First-principles data

| crystal | space group | system | functional | result |
|---|---|---|---|---|
| VSn2PtTe8 | P-3m1, trigonal | - | r²SCAN+rVV10 | formation energy -0.27 eV/atom |
| Sn2GeSe6 | R-3, rhombohedral | - | hybrid DFT (HSE06) | calculated smallest direct gap 1.234 eV |
| Na2LiCoH6 | P-3m1, trigonal | - | DFT-PBEsol | lattice constant a 5.016 Å; density 1.897 g/cm³; mean distance to the nearest neighbour 1.738 Å |
| PdNiSn2 | P4mm | +3% biaxial strain in the (001) plane | DFT (LDA) | density of states within about 0.2 eV of the Fermi level 0.454 states/eV per atom; mean Fermi velocity 5.267 10⁵ m/s |